Simulation summary

Crystal	System	Theory	Remark	Result
strontium-doped Hf0.5Zr0.5O2 in the polar Pca2_1 phase, Sr on 6.25% of cation sites with compensating V_O on 3.12% of O sites	biaxially strained (+2%) (111) film, single Hf15Zr15Sr2O62 SQS, coherent polarization reversal by exchange of the polar and nonpolar spacer layers	DFT (PBEsol)	the same calculation in r2SCAN+rVV10 missed its lab check; a lower form of the start was found late in this method; real films switch at far lower fields	forward-switching intrinsic Ec, from the steepest gradient of the energy–polarization path 5.3 MV/cm; intrinsic coercive field from the maximum slope of the switching path, backward 3.1 MV/cm
isolated neutral V–Co atom pair	b = 0 trajectory on the lowest electronic state found, as a function of relative translational energy	scalar-relativistic CCSD(T)	not checked against measurements	minimum internuclear distance at a collision energy of 100 eV 0.891 Å; minimum internuclear distance at a collision energy of 300 eV 0.694 Å; minimum internuclear distance at a collision energy of 1000 eV 0.511 Å